Within WC, hcp Ca (remark: doubtful: it includes the strain energy of another functional's geometry) is found to have a total energy with respect to the face-centered cubic phase of -0.91 meV per atom.
Within r²SCAN, dhcp Pd is found to have a total energy with respect to the face-centered cubic phase of 15.15 meV per atom.
hcp Pb (No. 194) (hcp (A3) input geometry) was studied in HSE12s (remark: doubtful: it includes the strain energy of another functional's geometry), where its total energy with respect to the face-centered cubic phase equals 22.08 meV per atom.
Within DFT-LDA, Pt (No. 139) (remark: doubtful: it includes the strain energy of another functional's geometry) is found to have a total energy with respect to the face-centered cubic phase of 12.35 meV per atom.